First-principles data

[LAK on r2SCAN geometries] amorphous-phase InGaZnO4, O atom (bonded to 1 In and 2 Ga; to 1 In, 2 Ga and 1 Zn without the defect; 2.86 Å from the defect) at interstitial H (charge +1; as a hydroxyl; nearest metals Ga at 2.3 Å, Zn at 2.6 Å, In at 2.8 Å, In at 2.9 Å and In at 3.0 Å) (remark: such values missed their lab check; a learned potential made the glass; includes a lasting rearrangement of the glass): NQCC C_Q for ¹⁷O = 4.15 MHz